Calculated properties

monoclinic NbMoW5 (#8), +1.5% biaxial strain in the (001) plane / r²SCAN / volume: 16.4 Å³ per atom
orthorhombic MgAl2Te4 (#40), on the lattice of MgGa2Te4 / MACE-MPA-0 (machine-learned potential) / bulk modulus: 30 GPa